Crystal  Space group  Method  ωp,max [eV]  Ratio of the largest to the intermediate principal plasma frequency
Dy6MgSc2HfS14  P2/m, no. 10  r2SCAN+rVV10  2.67  1.9